Simulation summary

Calculations on HfZrSi4C6 (space group Cm) with HSEsol (remark: doubtful: it includes the strain energy of another functional's geometry) yield an energy of mixing from ZrSi2C3 and HfSi2C3 in the Imm2 structure of 0.474 meV/atom.